| formula | system | method | remark | result |
|---|---|---|---|---|
| LaCl$_{3}$(10$\bar{1}$0) surface | ligand transfer Cl* + Zn(C2H5)2 → C2H5* + ZnCl(C2H5), which hands C2H5 to a top La atom (originally bonded to 8 Cl), cell area 1.96 nm² | HSE06-D3(BJ)//r2SCAN+rVV10 | r2SCAN+rVV10 missed its lab check on barriers; a lower path may exist | activation barrier relative to the adsorbed state 1.24 eV; apparent activation barrier relative to the separated reactants 0.29 eV; reverse reaction barrier with the products still adsorbed 0.36 eV; effective barrier including desorption, defined as the largest rise from any state to a later state 1.97 eV |
| Ge(110), with one H on each top Ge atom | etch step (*Ge)(*GeH)2GeH + HBr(g) → (*GeH)2GeHBr + *GeH (HBr breaking the Ge-Ge back bond), 1.36 nm² cell | rev-vdW-DF2//r2SCAN+rVV10 | r2SCAN+rVV10 missed its lab check on barriers | activation barrier relative to the adsorbed reactants 1.81 eV; transition state energy E$_{TS}$ referenced to the free reactants 1.63 eV; reverse activation energy 1.89 eV; E$_{a}$,overall (largest value of later-state energy minus earlier-state energy) 1.81 eV |
| α-cristobalite SiO2(101) with 4.9 single silanols per nm² | reaction O-H* + GeCl4 + NH3 → O-GeCl3* + NH3·HCl (first ligand exchange), 1.63 nm² cell | r2SCAN+rVV10 | this method missed its lab check on barriers | energy barrier relative to the adsorbed reactants 0.22 eV; transition state energy E$_{TS}$ referenced to the non-interacting reactants -1.03 eV; E(TS) − E(adsorbed products) 0.73 eV |
| hydroxylated wurtzite ZnO(0001), with 5.6 bridging OH per nm² | reaction O-H* + In(NMe2)3 → O-In(NMe2)2* + HNMe2 (first ligand exchange), 1.08 nm² cell | HSE06-D3(BJ)//r2SCAN+rVV10 | r2SCAN+rVV10 missed its lab check on barriers; a more strongly bound state lies off this path; the polar slab has an unscreened field | activation barrier relative to the adsorbed state 0.47 eV; energetic span of the reaction path, desorption included (largest rise from any state to a later one) 0.63 eV |